Computed values

With DFT (r2SCAN), we obtain for wurtzite Si$_{0.5}$Ge$_{0.5}$ (11$\bar{2}$0) (11.9 Å film, hydrogen-capped) a γ (relative to bulk and molecular H$_{2}$) of 0.248 J/m^2.

Calculations on ordered Sn$_{0.5}$Ge$_{0.5}$ (001) (#51) (18.5 Å film, hydrogen-capped) with DFT-PBEsol yield a γ (relative to bulk and molecular H$_{2}$) of 0.773 J/m^2.

With DFT (r2SCAN), we obtain for Sn$_{2}$SiGe$_{3}$ (11$\bar{2}$0) (#156) (4.2 Å film, hydrogen-capped) a γ (relative to bulk and molecular H$_{2}$) of 0.289 J/m^2.

With rSCAN, we obtain for the (110) surface of diamond-cubic Ge (Fd-3m) (8.0 Å film, hydrogen-capped) (remark: doubtful: it includes the strain energy of another functional's geometry) a γ (relative to bulk and molecular H$_{2}$) of 0.336 J/m^2.